Task: estimate the N12 result for half-Heusler HfCoBi (remark: doubtful).
Answer: effective mass of electrons 1.38 m0

Task: estimate the optB88-vdW result for KNaMg2As2 (P4mm).
Answer: effective mass of electrons 0.13 m0

Task: estimate the BEEF-vdW result for Mg2CuGaTe4 (I-42m).
Answer: effective mass of electrons 0.12 m0

Q: What does SCAN give for TaTe2H (R3m)?
A: The effective mass of electrons is 0.41 m0.

Q: What does GGA-PBEsol give for Ba2CdGa2O6 (C2/m)?
A: The effective mass of electrons is 0.34 m0.

Task: estimate the r²SCAN result for In5Al2As5P2 (R3m).
Answer: effective mass of electrons 0.06 m0

Task: estimate the HISS result for GaB4As5 (Cm) (remark: doubtful).
Answer: effective mass of electrons 0.28 m0

Task: estimate the LDA result for Sr2CaMgO4 (Cmmm).
Answer: effective mass of electrons 0.33 m0

Q: What does GGA-PBEsol give for KAgCdS2 (P2/c)?
A: The effective mass of electrons is 0.50 m0.

Task: estimate the rVV10 result for Zn2MnI6 (P-31m).
Answer: effective mass of electrons 0.62 m0

Task: estimate the r²SCAN result for Li2TlGaS4 (I-4).
Answer: effective mass of electrons 0.38 m0

Task: estimate the HSE06 result for MgZn2As2 (P-3m1).
Answer: effective mass of electrons 0.17 m0

Task: estimate the GGA-PBEsol result for MgCdZn2O4 (Amm2).
Answer: effective mass of electrons 0.17 m0

Q: What does r²SCAN give for Ga3AlSbP3 (Pm) (remark: doubtful)?
A: The effective mass of electrons is 0.32 m0.

Task: estimate the rVV10 result for Au2Ga2Se3S (Pm).
Answer: effective mass of electrons 0.27 m0

Task: estimate the r²SCAN result for RbAgSc2S4 (P-6m2).
Answer: effective mass of electrons 0.91 m0

Task: estimate the r²SCAN result for BSiPN4 (R3).
Answer: effective mass of electrons 1.55 m0

Q: What does rMS-RPBEl give for AgIn2AlF6 (Fm-3m)?
A: The effective mass of electrons is 0.59 m0.

Q: What does WC give for K4CdP2 (R-3m)?
A: The effective mass of electrons is 0.26 m0.

Task: estimate the GGA-PBEsol result for MgHg2WN4 (I-42m) (remark: doubtful: the gap is so narrow that the bands may be inverted).
Answer: effective mass of electrons 0.36 m0

Q: What does HSE06+D3(BJ) give for W3MoSO7 (Pm)?
A: The effective mass of electrons is 0.49 m0.

Q: What does r²SCAN give for RbMg4P2Bi (P4/mmm)?
A: The effective mass of electrons is 0.37 m0.

Q: What does GGA-PBEsol give for Lu2HfO5 (Cmcm)?
A: The effective mass of electrons is 0.46 m0.

Q: What does AK13 give for Na2InGaSe4 (I-4)?
A: The effective mass of electrons is 0.88 m0.

Q: What does HSE06+D3(BJ) give for Sn2SiGeSe8 (P-1)?
A: The effective mass of electrons is 0.33 m0.

Task: estimate the r²SCAN result for KGeAs (P63mc).
Answer: effective mass of electrons 0.11 m0

Task: estimate the r²SCAN result for Cs2ZnGeTe4 (I-42m).
Answer: effective mass of electrons 0.46 m0

Q: What does TASK give for Pb3SnS2Se2 (R-3m) (remark: doubtful)?
A: The effective mass of electrons is 0.19 m0.

Task: estimate the HSE06 result for NaBTiO4 (I-4).
Answer: effective mass of electrons 3.25 m0

Task: estimate the WC result for TlLaSTe (R3m) (remark: doubtful).
Answer: effective mass of electrons 1.14 m0

Task: estimate the r²SCAN+D3(BJ)-ATM+SOC result for MgCd3Hg2Se6 (P3m1).
Answer: effective mass of electrons 0.06 m0

Task: estimate the HSE06 result for Ag2CuSbSe4 (I-4).
Answer: effective mass of electrons 0.08 m0